## TiTaAl2 (space group I4/mmm)
PET-OMAD-S (machine-learned potential) results
E_form: -0.34 eV per atom